Crystal, Symmetry, System, Theory, Remark, ²⁷Al isotropic hyperfine coupling constant [MHz], b(²⁷Al) = (A∥ − A_iso)/2 [MHz]
wurtzite AlN, P6_3mc, "Sr substitutional on Al, charge 0, spin 1/2, about Cs symmetry, nucleus: Al with 4 N at 1.87 to 1.90 Å, 4.48 Å from the atom with the most spin, mean of 2 alike", PBEsol on HSE06 geometries, the isotropic part lacks core polarization, 1.18, 1.80